DFT results

Calculations on ordered Sn0.75Si0.25O2 (space group P-4m2) (at 2.5 gigapascals) with PBEsol yield a mean atomic volume of 12.3 Å^3/atom.